## triclinic C4H12BKO12Sr [#1]
r2SCAN results
NLO coefficient d_powder: 0.51 pm/V
max. d_SHG (all polarizations parallel): 0.97 pm/V
Miller's rule coefficient Δ: 0.175 pm/V

## trigonal Ta4Sr5O15 [#164]
HSE06 results
electronic dielectric constant: 4.00
RI: 2.00
optical birefringence: 0.087
normal-incidence reflectivity from ε∞: 0.111
electronic dipole polarizability: 38.2 Å³ per formula unit

## rhombohedral Nb3TaLi4O12 [#146], electrons in the conduction band
HSE06 + spin-orbit coupling results
thermoelectric power at 900 K and a carrier density of 1e+18 cm⁻³: -828 μV/K
thermoelectric power at 900 K and a carrier density of 1e+19 cm⁻³: -629 μV/K
thermoelectric power at 900 K and a carrier density of 1e+20 cm⁻³: -431 μV/K
thermoelectric power at 900 K and a carrier density of 1e+21 cm⁻³: -233 μV/K

## tetragonal Sn3PtBa [#107]
r2SCAN results
phonon cutoff energy: 22 meV